First-principles data

Task: estimate the r2SCAN result for PbCaBa2F8 in I4/mmm.
Answer: heat of formation -3.76 eV per atom

Experimentally, OsP4 (h, triclinic, P-1) has a band gap of 0.6 eV (powder, 450 to 500 K, thermal gap, twice the resistivity activation energy, resistivity vs temperature).
Q: What does HSE06 give for alpha-OsP4?
A: The theoretical smallest direct band-gap energy Eg,dir is 1.72 eV.

Q: What does r²SCAN+rVV10 give for Cu2SrGeSe4 in Ama2?
A: The conduction-band density of states effective mass is 0.37 mₑ, the m*e along the lightest axis is 0.35 mₑ, the maximum directional electron effective mass is 0.42 mₑ, the vertical energy gap from the conduction band edge to the next band up is 1.07 eV, the m*_DOS,h is 1.04 mₑ and the mh* along the lightest direction is 0.77 mₑ.

Task: estimate the PBEsol with the coupling to phonons result for Pb3In in R-3m.
Answer: Sommerfeld constant γ 10.09 mJ/(mol K²)